formula; theory; remark; calculated slab gap [eV]
amorphous SiO2/largely crystalline HfO2 with a mixed oxide layer of 75% Li and 25% Eu; r2SCAN with HSE06's opening; "a learned potential made the glass; 4f levels left out"; 5.088
amorphous SiO2/largely crystalline HfO2 with a mixed oxide layer of 75% Be and 25% Sr; r2SCAN with HSE06's opening; a learned potential made the glass; 5.069
amorphous SiO2/largely crystalline HfO2 with a mixed oxide layer of 50% Ce and 50% Y; r2SCAN with HSE06's opening; a learned potential made the glass; 2.660
amorphous SiO2/largely crystalline HfO2 with an oxide layer of 50% In and 50% Sr; r2SCAN with HSE06's opening; a learned potential made the glass; 4.165
amorphous SiO2/largely crystalline HfO2 with a mixed oxide layer of 50% Hg and 50% Sn; r2SCAN with HSE06's opening; a learned potential made the glass; 3.079
amorphous SiO2/largely crystalline HfO2 with a layer of Al oxide; r2SCAN with HSE06's opening; a learned potential made the glass; 4.997
amorphous SiO2/largely crystalline HfO2 with a mixed oxide layer of 50% Ca and 50% Dy; r2SCAN with HSE06's opening; "a learned potential made the glass; 4f levels left out"; 4.911
amorphous SiO2/largely crystalline HfO2 with a mixed oxide layer of 75% Zr and 25% La; r2SCAN with HSE06's opening; a learned potential made the glass; 5.075
amorphous SiO2/largely crystalline HfO2 with an oxide layer of 50% Mo and 50% Pr; r2SCAN with HSE06's opening; "a learned potential made the glass; 4f levels left out"; 3.405
amorphous SiO2/largely crystalline HfO2 with an oxide layer of 50% Al and 50% Dy, at 3.6×10¹⁴ cations/cm²; r2SCAN with HSE06's opening; "a learned potential made the glass; this method failed its lab check; 4f levels left out"; 4.961
amorphous SiO2/largely crystalline HfO2 with a mixed oxide layer of 50% Ce and 50% Te; r2SCAN with HSE06's opening; a learned potential made the glass; 2.712
amorphous SiO2/largely crystalline HfO2 with a mixed oxide layer of 75% Po and 25% Lu; r2SCAN with HSE06's opening; a learned potential made the glass; 3.686
amorphous SiO2/largely crystalline HfO2 with an oxide layer of B; r2SCAN with HSE06's opening; a learned potential made the glass; 5.090
amorphous SiO2/largely crystalline HfO2 stack with an Mg–V oxide layer (50% Mg, 50% V) at a total cation areal density of 3.6×10¹⁴ cm⁻²; r2SCAN with HSE06's opening; "a learned potential made the glass; this method failed its lab check"; 3.266
amorphous SiO2/largely crystalline HfO2 with an oxide layer of 75% La and 25% Al; r2SCAN with HSE06's opening; a learned potential made the glass; 4.961
amorphous SiO2/largely crystalline HfO2 with an oxide layer of 75% Nb and 25% Be; r2SCAN with HSE06's opening; a learned potential made the glass; 4.149
amorphous SiO2/largely crystalline HfO2 with a mixed oxide layer of 75% Ce and 25% Ta; r2SCAN with HSE06's opening; a learned potential made the glass; 2.725
amorphous SiO2/largely crystalline HfO2 with a mixed oxide layer of 50% Ge and 50% Y; r2SCAN with HSE06's opening; a learned potential made the glass; 4.809
amorphous SiO2/largely crystalline HfO2 with an oxide layer of 75% Sr and 25% Te; r2SCAN with HSE06's opening; a learned potential made the glass; 4.440
amorphous SiO2/largely crystalline HfO2 with a mixed oxide layer of 50% B and 50% Mg; r2SCAN with HSE06's opening; a learned potential made the glass; 4.921
amorphous SiO2/largely crystalline HfO2 with an oxide layer of 50% P and 50% Zr; r2SCAN with HSE06's opening; a learned potential made the glass; 4.984
amorphous SiO2/largely crystalline HfO2 with a mixed oxide layer of 75% Lu and 25% Gd; r2SCAN with HSE06's opening; "a learned potential made the glass; 4f levels left out"; 5.052
amorphous SiO2/largely crystalline HfO2 with a mixed oxide layer of 75% Sc and 25% Ti; r2SCAN with HSE06's opening; a learned potential made the glass; 4.639
amorphous SiO2/largely crystalline HfO2 with an oxide layer of 50% Ga and 50% Li; r2SCAN with HSE06's opening; a learned potential made the glass; 4.856